Calculated properties

- 3C-carborundum in F-43m, substitutional Al on the Si site paired with substitutional Al on the Si site (Al_Si–Al_Si), 3C polytype, charge -1, spin 1/2, about C2v symmetry, nucleus: C with 4 Si at 1.88 to 1.90 Å, 6.17 Å from the atom with the most spin, mean of 2 alike: r²SCAN on HSE06 geometries (remark: in a test radical the isotropic part was over 25% off the all-electron value) carbon-13 contact hyperfine coupling 5.98 MHz, dipolar ¹³C hyperfine coupling constant T (A∥ = a_iso + 2T) 2.89 MHz
- beta-gallium sesquioxide, substitutional Ir on the Ga site (Ir_Ga), charge +2, spin 1, on the Ga site with 6 O at a mean 2.00 Å, about Cs symmetry, nucleus: Ga with 6 O at 1.90 to 2.21 Å, 3.17 Å from the atom with the most spin, mean of 2 alike: r²SCAN on HSE06 geometries ⁶⁹Ga nuclear quadrupole coupling eQV_zz/h 13.6 MHz, Voronoi atomic spin population ρ 0.006 electrons
- hydroxylated monoclinic HfO2(-111), with 2.3 terminal OH and 2.3 bridging OH per nm², band of the bend of OH bonded to two Hf (mixed with the symmetric Hf-O stretch of OH bonded to two Hf; antisymmetric Hf-O stretch of O bonded to four Hf; the 7th highest in wavenumber of 7 such; one mode per cell) at the reacting site before the step O-H* + O-Hf(OH)3* → (O)2Hf(OH)2* + H2O (earlier: HfCl4 binds at O-H and loses Cl as HCl, then H2O replaces the grafted group's Cl with OH, releasing HCl (three times)), 1.3 nm² cell: rev-vdW-DF2 (remark: not checked against measurements; less sure, as it couples to atoms that were held) surface-normal component of the infrared intensity per cell 0.1 km/mol
- self-trapped holes (a peroxide at charge +2) in amorphous In-Ga-Zn oxide (In:Ga:Zn = 1:1:2), on atoms within a few Å of an O site at the top of the valence band, originally bonded to Zn at 1.95 Å, Zn at 2.02 Å, In at 2.12 Å, In at 2.35 Å, Fermi level at the conduction band minimum, against the perfect film: HSE06 (relaxed in HSE06) (remark: a learned potential made the glass; not checked against measurements, and a related check on crystals missed; one site in one model) E_form, charge state +2 3.41 eV
- Si–Ge bond cleavage in SiH3-GeH3 (SiGe cluster model) by HF2⁻ and NH4⁺ in aqueous solution, reactants plus 3 explicit H2O, preformed etchant complex conc. 1 M, associative mechanism: B3LYP-D4/C-PCM (remark: this method missed its lab check; rough, as its top isn't a saddle; ωB97M-V's barriers for Ge and SiGe are far above those from measured etch rates) Gibbs energy change at 25 °C on going from the structure at the foot of the ωB97M-V barrier to the one at its top 97.7 kJ/mol
- zinc blende boron nitride, substitutional Si on the B site paired with a B-site vacancy (Si_B–V_B), charge -1, spin 1/2, about Cs symmetry, nucleus: B with 4 N at 1.52 to 1.58 Å, 1.52 Å from the atom with the most spin, mean of 2 alike: HSE (remark: in a test radical the isotropic part was over 25% off the all-electron value) ¹¹B isotropic HFCC -20.6 MHz, b(¹¹B) (A∥ = a + 2b) 3.09 MHz
- O vacancy near the interface of amorphous Al2O3 on monolayer WSe2, distance to interface 1 = 2.1 Å, in a-Al2O3, Al coordination number 3: HSE06+D3(BJ) (remark: one site in one model; shallow levels aren't counted; a lower structure may be missing) q_stable at E_F = E_V(monolayer WSe2) 2 e, energetically favored charge state for a Fermi energy at the bottom of the conduction band of single-layer WSe2 0.00 e
- a-In–Ga–Zn–O with cation ratio In:Ga:Zn = 1:4:1, Ga atom (bonded to 5 O at 1.86 to 2.06 Å), defect-free, melt-quenched sample 6: r²SCAN (remark: such values missed their lab check; a learned potential made the glass) ⁷¹Ga NMR quadrupolar coupling parameter C_Q -15.5 MHz, quadrupolar asymmetry parameter η_Q 0.28
- amorphous Ga-Zn-O with Ga:Zn = 1:2, Zn atom (neighbours O at 1.90, 1.93 and 1.99 Å; H at 1.71 Å; nearest metal Zn at 2.90 Å; 1.71 Å from the defect) at an O vacancy holding one H (charge 0; as H on metal; the missing O was bonded to 1 Ga and 2 Zn; nearest metals Zn at 1.7 Å, Ga at 1.9 Å, Zn at 2.3 Å, Zn at 3.2 Å and Zn at 3.4 Å): r²SCAN (remark: not checked against measurements; a learned potential made the glass; it may ionize in a larger cell; the isotropic part lacks core polarization; this form is never the stable one in HSE06) Fermi contact term a_iso for ⁶⁷Zn 44.0 MHz, zinc-67 principal hyperfine parameter A of smallest magnitude 39.8 MHz, ⁶⁷Zn hyperfine principal value (intermediate in magnitude) 41.2 MHz, principal ⁶⁷Zn HFCC (largest in magnitude) 50.9 MHz
- additional N atom in a-W4N, mean of per-cell values, equilibrium occupation probability of 0.5 for the minimum-energy site, ideal gaseous N2: r²SCAN (remark: not checked against measurements; the glass itself settled at a site, which makes this unsure; a learned potential made the glass) log₁₀ P (gas pressure P in bar) at 25 °C -36.3, log₁₀ P (gas pressure P in bar) at 100 °C -27.1, log₁₀ P (gas pressure P in bar) at 400 °C -10.9
- α-aluminum(III) oxide in R-3c, substitutional C on the O site paired with substitutional Zn on the Al site (C_O–Zn_Al), energetically preferred configuration in each charge state: HSE (remark: not checked against measurements) (+/2+) thermodynamic transition level above the valence band edge 3.03 eV, shift per unit pressure of the (+2/+1) defect level measured from the valence band edge, E_T − E_V -13 meV/GPa, pressure coefficient of the depth of the (+2/+1) charge transition level below the conduction band edge 64 meV/GPa
- gas-phase dissociative ionization e⁻ + Sn(NMe2)2 → Sn(NMe2)⁺ + NMe2 + 2 e⁻: CCSD(T)//ωB97X-D3(BJ) (remark: not checked against measurements) E_th (thermochemical, 0 K) 8.93 eV
- amorphous In-Ga-Zn oxide (In:Ga:Zn = 2:1:3), O atom (bonded to 1 In and 2 Ga; 3.08 Å from the defect) at an O vacancy (charge +2; the missing O was bonded to 1 In, 1 Ga and 2 Zn; nearest metals Zn at 2.2 Å, Ga at 2.3 Å, Zn at 2.4 Å, In at 2.6 Å and Zn at 3.4 Å): HSE06 on r²SCAN geometries (remark: such values missed their lab check; a learned potential made the glass) C_Q(¹⁷O) 5.69 MHz
- orthorhombic disilicon dinitride oxide (Si2N2O) in Cmc2_1, substitutional Co on the Si site (Co_Si), overall spin moment 4 μB when the defect charge is -1, 3 μB when it is -2: HISS (remark: such values missed their lab check) E_em for electron capture at q = -1 (vertical, if radiative) 2.85 eV, vertical absorption energy for exciting an electron from the defect at charge -2 to the conduction band 4.51 eV, vertical luminescence energy for valence-band hole capture, initial defect charge -2 2.92 eV, E_opt (vertical), hole photoionization to the valence band from charge -1 4.58 eV
- hexagonal La2O3 in P-3m1, Si on La's site next to a vacancy of O, charge +2, at a 6-fold site of O, C1 but nearly Cs symmetry, local vibrational mode: the 3rd highest of 4, mostly of atoms other than the defect's Si: RPBE at r²SCAN's lattice (remark: its lab check passed, but had no case like this) harmonic frequency 768 1/cm
- As_Ga near the interface of Al2O3-capped, cation-terminated In0.5Ga0.5As(001), site 3.1 Å inside In0.5Ga0.5As from interface 1, where the upper (001) face of In0.5Ga0.5As, terminated by cations, meets Al2O3, with 4 As nearest neighbours: HSE (remark: one site in one model; this method missed its lab check) ε(+2/+1) − E_VBM, In0.5Ga0.5As 0.23 eV, trap depth below the In0.5Ga0.5As conduction band edge, +2/+1 transition 0.29 eV, ε(+2/+1) − E_VBM, a-Al2O3 2.61 eV, energy from the +2/+1 transition level up to the amorphous Al2O3 CBM 2.82 eV
- clean p(2×2)-reconstructed Si0.5Ge0.5(100) surface with asymmetric dimers, surface Si atom (bonded to Si and 2 Ge, and to C of the adsorbate; 0.7 Å below the adsorbate-free surface's top heavy atom) beside intact adsorbed CO, adsorbate coverage of 0.82 per nm²: PBEsol ΔSCF on r²SCAN+rVV10 geometries (remark: one random arrangement of the alloy) Si 2p3/2 binding energy (referenced to the vacuum level of the adsorbate-free surface, calibrated to one measured line) 104.89 eV, ΔE_B(Si 2p3/2) relative to the substrate line 0.60 eV
- H-terminated Si(110) (apart from the reaction site), band of the Si-Cl stretch of Cl bonded to Si (one mode per cell) at the reacting site after the step GeCl4(g) → GeCl3* + Cl* (at two bonded surface atoms (bare Si and bare Si)), 1.3 nm² surface cell: rev-vdW-DF2 (remark: the product may have lower forms) average length of the bonds undergoing the stretching vibration 2.098 Å
- amorphous In-Ga-O with In:Ga = 1:2, Ga atom (with a share of the trapped electrons; neighbours O at 1.82, 1.98 and 1.99 Å; nearest metal Ga at 2.42 Å; 1.44 Å from the defect) at an O vacancy (charge 0; the missing O was bonded to 3 Ga; nearest metals Ga at 1.4 Å, Ga at 1.6 Å, Ga at 2.3 Å, In at 3.2 Å and In at 3.7 Å): HSE06 ΔSCF on r²SCAN geometries (remark: not checked against measurements; a learned potential made the glass; includes a lasting rearrangement of the glass) Ga 2p core-level shift (CLS) from the mean Ga binding energy in the pristine film -0.62 eV
- H-covered GaP(001)-2×2, neutral Bi atom on P's site, every dimer bearing a single H, lateral cell area of 1.18 nm²: HSE06-D3(BJ)//r²SCAN+rVV10 (remark: r2SCAN+rVV10 missed its lab check; includes a rearrangement of the surface) segregation energy from the ninth atomic layer to the top atomic layer (a covered site) (negative if favourable) -0.32 eV
- amorphous Ga-Zn-O with Ga:Zn = 1:1, Ga atom (bonded to 4 O at 1.78 to 1.89 Å) (the higher in coupling of 2 such), defect-free, melt-quenched sample 4: HSE06 on r²SCAN geometries (remark: such values missed their lab check; a learned potential made the glass; the sign means little, as η is near 1) ⁷¹Ga NMR quadrupolar coupling parameter C_Q 18.9 MHz
- zinc blende gallium monoarsenide in F-43m, substitutional S on the As site paired with substitutional Sn on the Ga site (S_As–Sn_Ga), energetically preferred configuration in each charge state: HSE (remark: the pair may not be bound) minimum eigenvalue of the elastic dipole tensor P(q = +2), electron chemical potential at the VBM (positive for a defect that expands the host) 5.1 eV, second-largest principal value of the elastic dipole tensor P_ij at q = +2 with the Fermi level at the valence band edge (positive sign for expansion) 5.4 eV, maximum eigenvalue of the elastic dipole tensor P_ij for q = +2 and E_F = E_VBM (positive = expansive) 5.4 eV
- amorphous In-Zn-O with In:Zn = 2:1, O atom (bonded to 2 In and 2 Zn at 1.90 to 2.34 Å), defect-free, melt-quenched sample 7: HSE06 on r²SCAN geometries (remark: such values missed their lab check; a learned potential made the glass) C_Q(¹⁷O) -1.72 MHz
- mixed Cl/F-terminated Ge(100)-(2×1), made from the one-Cl-per-dimer-atom surface by replacing 0.8 Cl per nm² with F, removal of one surface atom as GeF(g), 1.28 nm² supercell: RPBE//r²SCAN+rVV10 (remark: not checked against measurements; an upper bound) removal energy at the easiest site found, with any ligands taken from the surface 3.32 eV